crystal, space group, theory, interband ε2 at 3 eV, interband ε2 at 5 eV
MgPd4Cu, C2/m, r2SCAN meta-GGA, 9.6, 5.7
monoclinic Au2IrRhLa4, P2/m, r2SCAN meta-GGA, 13, 6.8